pre-reaction complex of the gas-phase abstraction Al(N(CH3)2)3 + H → Al(CH3NCH2)(N(CH3)2)2 + H2, doublet by PBE0-D3(BJ)//ωB97X-D3(BJ) (remark: not checked against measurements) → ΔH_298 with respect to the isolated reactants -109.9 kJ mol⁻¹
encounter complex of MoCl5 and GeH2 preceding the gas-phase insertion that yields Mo(GeH2Cl)Cl4, doublet by ωB97M-V//ωB97X-D3(BJ) (remark: not checked against measurements) → ΔH_298 with respect to the isolated reactants -117.7 kJ mol⁻¹
post-reaction complex of the gas-phase protolysis Rh(CH2CHCH2)3 + PH3 → Rh(CH2CHCH2)2(PH2) + CH3CHCH2, singlet by r²SCAN-D4//ωB97X-D3(BJ) (remark: not checked against measurements) → ΔH_298 with respect to the isolated reactants -48.0 kJ mol⁻¹
product adduct in the gas-phase ligand-exchange reaction of RhH2Cl with BH3 to give RhH3 and BH2Cl, singlet by PBE0-D3(BJ)//ωB97X-D3(BJ) (remark: not checked against measurements) → ΔH_298 with respect to the isolated reactants -197.5 kJ mol⁻¹
the product complex of the gas-phase abstraction Ti(CH3)2Cp2 + O → Ti(CH2)(CH3)Cp2 + OH, triplet by PBE0-D3(BJ)//ωB97X-D3(BJ) (remark: not checked against measurements) → ΔH_298 with respect to the isolated reactants -53.6 kJ mol⁻¹
reactant complex of the gas-phase ligand exchange NiCl2 + Si(CH3)3(N(CH3)2) → Ni(N(CH3)2)Cl + SiCl(CH3)3, triplet by r²SCAN-D4//ωB97X-D3(BJ) (remark: not checked against measurements) → ΔH_298 with respect to the isolated reactants -132.2 kJ mol⁻¹
intermediate of the gas-phase ligand exchange Rh(acac)(cod) + Al(CH3)2Cl → Rh(cod)Cl + Al(acac)(CH3)2, singlet, with both the old and the new bonds; acac: acetylacetonate, cod: 1,5-cyclooctadiene by PBE0-D3(BJ)//ωB97X-D3(BJ) (remark: not checked against measurements) → ΔH_298 with respect to the isolated reactants -100.1 kJ mol⁻¹
product complex of the gas-phase ligand exchange Mo(N(CH3)2)4 + AlCl3 → Mo(N(CH3)2)3Cl + Al(N(CH3)2)Cl2, singlet by PBE0-D3(BJ)//ωB97X-D3(BJ) (ωB97X-V for some structures) (remark: not checked against measurements; spin-contaminated) → ΔH_298 with respect to the isolated reactants -180.1 kJ mol⁻¹
product adduct in the gas-phase ligand-exchange reaction of MoO2(CH3)Cl with Al(CH3)3 to give MoO2(CH3)2 and Al(CH3)2Cl, singlet by ωB97M-V//ωB97X-D3(BJ) (remark: not checked against measurements) → ΔH_298 with respect to the isolated reactants -157.9 kJ mol⁻¹
reactant-side complex (gas-phase protolysis, Mo(NH2)3Cl + NH3 → Mo(NH2)4 + HCl), triplet by r²SCAN-D4//ωB97X-D3(BJ) (remark: not checked against measurements) → ΔH_298 with respect to the isolated reactants -79.1 kJ mol⁻¹
complex of Al(N(CH3)2)2Br with HN(CH3)2 formed in the gas-phase protolysis of Al(N(CH3)2)3 by HBr, singlet by PBE0-D3(BJ)//ωB97X-D3(BJ) (remark: not checked against measurements) → ΔH_298 with respect to the isolated reactants -211.7 kJ mol⁻¹
reactant-side complex (gas-phase protolysis, MoO2Br2 + CH3SH → MoO2(CH3S)Br + HBr), singlet by PBE0-D3(BJ)//ωB97X-D3(BJ) (remark: not checked against measurements) → ΔH_298 with respect to the isolated reactants -35.8 kJ mol⁻¹
reactant-side complex in the gas-phase protolytic ligand exchange ReF6 + (CH3)3CNH2 → Re((CH3)3CNH)F5 + HF, doublet by PW6B95-D3(BJ)//ωB97X-D3(BJ) (remark: not checked against measurements; strong spin-orbit coupling is left out) → ΔH_298 with respect to the isolated reactants -76.7 kJ mol⁻¹
an intermediate of the gas-phase ligand exchange Rh(EtCp)(cod) + AlH3 → RhH(cod) + AlH2(EtCp), singlet, with both the old and the new bonds; cod: 1,5-cyclooctadiene by PW6B95-D3(BJ)//ωB97X-D3(BJ) (remark: not checked against measurements) → ΔH_298 with respect to the isolated reactants -61.6 kJ mol⁻¹
the product complex of the gas-phase ligand exchange AlH(CH3)2 + BBr3 → AlH(CH3)Br + BBr2CH3, singlet by ωB97M-V//ωB97X-D3(BJ) (remark: not checked against measurements) → ΔH_298 with respect to the isolated reactants -232.6 kJ mol⁻¹
the reactant complex of the gas-phase reaction MoCp2 + SiH3NHSiH3 → MoH(N(SiH3)2)Cp2, triplet; second reactant: a molecular model of an imide bridge; surface modeled: silicon nitride by r²SCAN-D4//ωB97X-D3(BJ) (remark: not checked against measurements) → ΔH_298 with respect to the isolated reactants -26.2 kJ mol⁻¹
the reactant complex of the gas-phase abstraction In(CH3)3 + F → In(CH2)(CH3)2 + HF, doublet by PBE0-D3(BJ)//ωB97X-D3(BJ) (remark: not checked against measurements) → ΔH_298 with respect to the isolated reactants -260.5 kJ mol⁻¹
precursor complex in the gas-phase ligand metathesis of GaH2(CH3) with BH3 giving GaH3 and BH2CH3, singlet by PW6B95-D3(BJ)//ωB97X-D3(BJ) (remark: not checked against measurements) → ΔH_298 with respect to the isolated reactants -152.9 kJ mol⁻¹
the product complex of the gas-phase ligand exchange RhF6 + Zn(C2H5)2 → Rh(C2H5)F5 + Zn(C2H5)F, quartet by r²SCAN-D4//ωB97X-D3(BJ) (remark: not checked against measurements) → ΔH_298 with respect to the isolated reactants -440.2 kJ mol⁻¹
an intermediate of the gas-phase insertion MoI4 + SiF2 → Mo(SiF2I)I3, triplet, with both the old and the new bonds, off the path by ωB97M-V//ωB97X-D3(BJ) (remark: not checked against measurements) → ΔH_298 with respect to the isolated reactants -78.3 kJ mol⁻¹
reactant complex of the gas-phase ligand exchange Ti(CH3)2Cp2 + Zn(C2H5)2 → Ti(C2H5)(CH3)Cp2 + Zn(C2H5)(CH3), singlet by PBE0-D3(BJ)//ωB97X-D3(BJ) (remark: not checked against measurements) → ΔH_298 with respect to the isolated reactants -23.4 kJ mol⁻¹
reactant-side complex (gas-phase protolysis, ScBr3 + CH3SH → Sc(CH3S)Br2 + HBr), singlet by ωB97M-V//ωB97X-D3(BJ) (remark: not checked against measurements) → ΔH_298 with respect to the isolated reactants -112.3 kJ mol⁻¹
reactant-side complex (gas-phase protolysis, WOCl3F + HF → WOCl2F2 + HCl), singlet by PBE0-D3(BJ)//ωB97X-D3(BJ) (remark: not checked against measurements) → ΔH_298 with respect to the isolated reactants -26.0 kJ mol⁻¹
product adduct in the gas-phase ligand-exchange reaction of IrCl3 with Al(C2H5)3 to give Ir(C2H5)Cl2 and Al(C2H5)2Cl, triplet by r²SCAN-D4//ωB97X-D3(BJ) (remark: not checked against measurements; strong spin-orbit coupling is left out) → ΔH_298 with respect to the isolated reactants -291.0 kJ mol⁻¹